First-principles data

PET-OMat-S (machine-learned potential) predicts that LaMnGe in P4/nmm has a cell volume per atom of 22.0 Å3/atom.
PET-OMat-S (machine-learned potential) predicts that Nb3Ru4Ni in I4/mmm has a Voigt–Reuss–Hill shear modulus of 65.60 GPa, a VRH Young's modulus of 179.1 GPa, an elastic modulus C11 of 357.5 GPa, an elastic modulus C12 of 133.0 GPa, an elastic modulus C13 of 176.4 GPa and an elastic modulus C33 of 308.5 GPa.